DFT results

Calculations on mobile holes (h⁺) in InTe (space group R-3m, no. 166) with HSE06 + spin-orbit coupling yield a Seebeck coefficient at 300 K (doping 1e+18 per cm³) of 349 μV/K, a Seebeck coefficient at 300 K (doping 1e+19 per cm³) of 169 μV/K and a Seebeck coefficient at 300 K (doping 1e+20 per cm³) of 54 μV/K.
Calculations on mobile holes (h⁺) in ZrTiO<sub>4</sub> (space group P1, no. 1) with r2SCAN + spin-orbit coupling yield a Seebeck coefficient at 300 K (doping 1e+18 per cm³) of 645 μV/K, a Seebeck coefficient at 300 K (doping 1e+19 per cm³) of 447 μV/K, a Seebeck coefficient at 300 K (doping 1e+20 per cm³) of 252 μV/K and a Seebeck coefficient at 300 K (doping 1e+21 per cm³) of 86 μV/K.
Calculations on electron carriers in Na<sub>2</sub>Ca(SO<sub>4</sub>)<sub>2</sub> (space group C2/c, no. 15) with HSE06 + spin-orbit coupling yield a Seebeck coefficient at 300 K (doping 1e+18 per cm³) of -412 μV/K, a Seebeck coefficient at 300 K (doping 1e+19 per cm³) of -221 μV/K and a Seebeck coefficient at 300 K (doping 1e+20 per cm³) of -72 μV/K.
With r2SCAN + spin-orbit coupling, we obtain for mobile holes (h⁺) in HfSnS<sub>3</sub> (space group Pnma, no. 62) (remark: The undoped crystal's own electrons and holes change the coefficient by 10 μV/K or more up to 10¹⁸ per cm³ at 900 K, and the second set's often at heavier doping and lower temperature too. Those values hang on the gap, and on giving electrons and holes the same relaxation time. r2SCAN usually makes a gap too narrow. HSE06 gives these bands a gap of 1.67 eV) a Seebeck coefficient at 300 K (doping 1e+18 per cm³) of 501 μV/K, a Seebeck coefficient at 300 K (doping 1e+19 per cm³) of 305 μV/K, a Seebeck coefficient at 300 K (doping 1e+20 per cm³) of 128 μV/K and a Seebeck coefficient at 300 K (doping 1e+21 per cm³) of 30 μV/K.
Calculations on electron carriers in 15R-SiC with HSE06 + spin-orbit coupling yield a Seebeck coefficient at 300 K (doping 1e+18 per cm³) of -466 μV/K, a Seebeck coefficient at 300 K (doping 1e+19 per cm³) of -271 μV/K, a Seebeck coefficient at 300 K (doping 1e+20 per cm³) of -105 μV/K and a Seebeck coefficient at 300 K (doping 1e+21 per cm³) of -24 μV/K.
With HSE06 + spin-orbit coupling, we obtain for electron carriers in In<sub>7</sub>GaP<sub>8</sub> (space group F-43m, no. 216) a Seebeck coefficient at 300 K (doping 1e+18 per cm³) of -208 μV/K and a Seebeck coefficient at 300 K (doping 1e+19 per cm³) of -68 μV/K.
With HSE06 + spin-orbit coupling, we obtain for electron carriers in CdZnO<sub>2</sub> (space group Pna2<sub>1</sub>, no. 33) a Seebeck coefficient at 300 K (doping 1e+18 per cm³) of -290 μV/K, a Seebeck coefficient at 300 K (doping 1e+19 per cm³) of -120 μV/K and a Seebeck coefficient at 300 K (doping 1e+20 per cm³) of -32 μV/K.
With r2SCAN + spin-orbit coupling, we obtain for electron carriers in Ba<sub>2</sub>CdAs<sub>2</sub> (space group Cmc2<sub>1</sub>, no. 36) (remark: The undoped crystal's own electrons and holes change the coefficient by 10 μV/K or more up to 10¹⁸ per cm³ at 900 K, and the second set's often at heavier doping and lower temperature too. Those values hang on the gap, and on giving electrons and holes the same relaxation time. r2SCAN usually makes a gap too narrow. HSE06 gives these bands a gap of 1.03 eV) a Seebeck coefficient at 300 K (doping 1e+18 per cm³) of -278 μV/K, a Seebeck coefficient at 300 K (doping 1e+19 per cm³) of -113 μV/K and a Seebeck coefficient at 300 K (doping 1e+20 per cm³) of -39 μV/K.
Calculations on mobile holes (h⁺) in InNbB<sub>2</sub>O<sub>6</sub> (space group Pmn2<sub>1</sub>, no. 31) with HSE06 + spin-orbit coupling yield a Seebeck coefficient at 300 K (doping 1e+18 per cm³) of 588 μV/K, a Seebeck coefficient at 300 K (doping 1e+19 per cm³) of 390 μV/K, a Seebeck coefficient at 300 K (doping 1e+20 per cm³) of 203 μV/K and a Seebeck coefficient at 300 K (doping 1e+21 per cm³) of 69 μV/K.
With r2SCAN + spin-orbit coupling, we obtain for electron carriers in MgGa<sub>2</sub>Se<sub>2</sub>S<sub>2</sub> (space group R-3m, no. 166) a Seebeck coefficient at 300 K (doping 1e+18 per cm³) of -280 μV/K, a Seebeck coefficient at 300 K (doping 1e+19 per cm³) of -112 μV/K and a Seebeck coefficient at 300 K (doping 1e+20 per cm³) of -35 μV/K.
Calculations on electron carriers in SrIr<sub>2</sub>Ge<sub>2</sub> (space group I4/mmm, no. 139) with HSE06 + spin-orbit coupling yield a Seebeck coefficient at 300 K (doping 1e+18 per cm³) of -1 μV/K, a Seebeck coefficient at 300 K (doping 1e+19 per cm³) of -1 μV/K, a Seebeck coefficient at 300 K (doping 1e+20 per cm³) of -1 μV/K and a Seebeck coefficient at 300 K (doping 1e+21 per cm³) of 0 μV/K.
Calculations on holes in CuMg2AlSe4 (space group I-42m) with r2SCAN + spin-orbit coupling yield a Seebeck coefficient at 300 K (doping 1e+18 per cm³) of 683 μV/K, a Seebeck coefficient at 300 K (doping 1e+19 per cm³) of 486 μV/K, a Seebeck coefficient at 300 K (doping 1e+20 per cm³) of 301 μV/K and a Seebeck coefficient at 300 K (doping 1e+21 per cm³) of 154 μV/K.